Simulation summary

triclinic NbBi<sub>2</sub>Sb (space group P-1, No. 2) by r2SCAN+rVV10 => net magnetic moment 0.00 μB/atom
Cs2NaBiBr6 (space group Fm-3m) by HSEsol => net magnetic moment 0.00 μB/atom
Mn2CoGe2 (space group Pnma) by r2SCAN => net magnetic moment 1.54 μB/atom
orthorhombic LiReO<sub>4</sub> (space group C222<sub>1</sub>, No. 20) by r2SCAN => net magnetic moment 0.00 μB/atom
tetragonal Y<sub>2</sub>NiBi<sub>4</sub> (space group P4/nmm, No. 129) by r2SCAN+rVV10 => net magnetic moment 0.00 μB/atom
triclinic CTeO<sub>5</sub> (space group P-1, No. 2) by r2SCAN+rVV10 => net magnetic moment 0.00 μB/atom
HgGe2Bi2 (space group P-3m1) by r2SCAN+rVV10 => net magnetic moment 0.00 μB/atom
Tl9BiTe6 (space group I4/m) by r2SCAN+rVV10 => net magnetic moment 0.00 μB/atom